HISS gives a Ge dangling bond with two Ge and one Si back-bond near the SiO$_2$/Si$_{0.25}$Ge$_{0.75}$(001) interface, the Si$_{0.25}$Ge$_{0.75}$ relaxed (0.5 Å into the Si0.25Ge0.75 from interface 2, total charge +1, reaction: Ge-H + H in a bond of the channel → bare Ge + H2) (remark: one path at one site in one model; the same calculation in HSE06 missed its lab check) a saddle-point energy referenced to the lone neutral dangling bond, a free H$_2$ molecule and a hole at the Si$_{0.25}$Ge$_{0.75}$ VBM of 1.04 eV and a FS energy vs. bare neutral DB, H$_2$(g) and a hole at the Si$_{0.25}$Ge$_{0.75}$ VB edge of 0.26 eV.